Calculated properties

1. gaseous WCl3Br2⁺, singlet, cation of: dibromotrichlorotungsten: ωB97X-D3(BJ) minimum W–Cl distance between central atom and ligand 2.202 angstrom, longest W–Cl distance from the central atom to a ligand 2.235 angstrom, central atom–ligand distance d(W–Br) 2.332 angstrom, bromine–tungsten–bromine angle 117 °, smallest bromine–tungsten–chlorine angle 90 °, maximum bond angle θ(Br-W-Cl) 122 °
2. gaseous WCl5(NCMe)⁺, singlet, cation of: (acetonitrile)pentachlorotungsten: ωB97X-D3(BJ) minimum W–Cl distance between central atom and ligand 2.185 angstrom, longest W–Cl distance from the central atom to a ligand 2.247 angstrom, W–N interatomic distance 2.224 angstrom, θ_min(Cl–W–Cl) 89 °, largest chlorine–tungsten–chlorine bond angle 165 °, smallest chlorine–tungsten–nitrogen angle 82 °
3. gaseous WCl5(py), py: pyridine: PBE0-D3(BJ) shortest W–Cl bond distance between the central atom and a ligand 2.262 angstrom, largest W-Cl separation between central W and a ligand Cl 2.325 angstrom, d_W-N (central atom-ligand bond) 2.268 angstrom, IAO charge on the central W 1.28 e, net atomic charge of the central tungsten atom by Bader partitioning 2.40 e
4. gaseous WCl5(OiPr)⁻, doublet, anion of: pentachloro(isopropoxo)tungsten: ωB97X-D3(BJ) minimum W–Cl distance between central atom and ligand 2.328 angstrom, longest W–Cl distance from the central atom to a ligand 2.393 angstrom, W–O interatomic distance 1.817 angstrom, θ_min(Cl–W–Cl) 87 °, largest chlorine–tungsten–chlorine bond angle 179 °, smallest chlorine–tungsten–oxygen angle 86 °